{"compound": "a-SiO₂ with 4.1 OH/nm²", "system": "etch step (*O)3Si(OH) + HF(g) + HF(g) → (*O)2SiF(OH) + *OH + HF(g) (HF breaking the Si-O back bond, with a second HF as the proton's relay), at a site where one Si atom starts bonded to O at 1.60, O at 1.63, O at 1.64, O at 1.64 Å, 1.45 nm² cell", "method": "ωB97M-V//r²SCAN+rVV10", "remark": "r2SCAN+rVV10 missed its lab check on barriers; one patch of a glass that a learned potential made; one site of one small amorphous model; the surface is metastable, as it has a lower form", "activation barrier (from the adsorbed state) [eV]": 1.32}
{"compound": "H-terminated Ge(001)-(2×1) except at the reaction site", "system": "reaction Si3H8(g) → Si3H7* + H* (dissociative adsorption) at the two atoms of one dimer (bare Ge and bare Ge), 2.56 nm² cell", "method": "r²SCAN+rVV10", "remark": "this method missed its lab check on barriers", "activation barrier (from the adsorbed state) [eV]": 0.39, "transition-state energy (relative to the separated reactants) [eV]": -0.20, "reverse barrier [eV]": 1.79, "overall barrier (largest rise from any state to a later one) [eV]": 0.39}
{"compound": "amorphous Si₃N₄ surface terminated with 4.3 NH₂ and 4.3 NH per nm²", "system": "etch step (*N)3SiF + HF(g) + H2O(g) → (*N)2SiF2 + *NH + H2O(g) (HF breaking the Si-N back bond, with H2O as the proton's relay), at the Si that starts bonded to F at 1.61, N at 1.74, N at 1.74 and N at 1.75 Å, whose 1.74 Å bond breaks, 1.16 nm² cell", "method": "HSE06-D3(BJ)//r²SCAN+rVV10 with a CCSD(T) cluster correction", "remark": "r2SCAN+rVV10 missed its lab check on barriers; a higher saddle may lie on the way; a lower path may exist; its edge-sharing tetrahedra may be unusually reactive; one patch of a glass that a learned potential made; one site of one small amorphous model; the surface is metastable, as it has a lower form", "activation barrier (from the adsorbed state) [eV]": 2.36}
{"compound": "OH- and H-passivated Si(100)-2×1 with one of each per dimer, lined up on opposite sides of the dimer row", "system": "reaction O-H* + AlMe2(OiPr) → O-AlMe(OiPr)* + CH4 (first ligand exchange), 1.18 nm² cell", "method": "HSE06-D3(BJ)//r²SCAN+rVV10", "remark": "r2SCAN+rVV10 missed its lab check on barriers", "activation barrier (from the adsorbed state) [eV]": 0.78, "transition-state energy (relative to the separated reactants) [eV]": -0.96, "reverse barrier (from the adsorbed products) [eV]": 1.40}